Computed values

Ta₂NbGe₃C₆ (P3m1, No. 156); MACE-MPA-0 (machine-learned potential); lowest Γ-point phonon frequency excluding acoustic modes (imaginary reported as negative) 37.72 cm^-1
Ga₂Al₅P₇ (R3m, No. 160); PET-OMat-S (machine-learned potential); lowest Γ-point phonon frequency excluding acoustic modes (imaginary reported as negative) 50.92 cm^-1
TaSSe, isolated sheet; PBEsol; lowest Γ-point phonon frequency excluding acoustic modes (imaginary reported as negative) 161.1 cm^-1
Ta₂Ag₉Ni (P4/mmm, No. 123); SevenNet-0 (machine-learned potential) (remark: doubtful: it relaxed to a cell whose proportions differ from the given one's by over 8%); lowest Γ-point phonon frequency excluding acoustic modes (imaginary reported as negative) 50.36 cm^-1
Co₂NiAgAl₄ (Pmm2, No. 25); MACE-MPA-0 (machine-learned potential); lowest Γ-point phonon frequency excluding acoustic modes (imaginary reported as negative) 51.38 cm^-1
MnIn₂ (P4/mmm, No. 123); PBEsol; lowest Γ-point phonon frequency excluding acoustic modes (imaginary reported as negative) 84.43 cm^-1
MgSc₂S₄ (Fd-3m, No. 227), +3% [001] uniaxial strain, lateral dimensions fixed; PBEsol; lowest Γ-point phonon frequency excluding acoustic modes (imaginary reported as negative) 88.64 cm^-1; average high-frequency dielectric constant 6.530; mean long-wavelength refractive index 2.555
CuAu-ordered CuInS₂; vdW-DF2; lowest Γ-point phonon frequency excluding acoustic modes (imaginary reported as negative) 62.81 cm^-1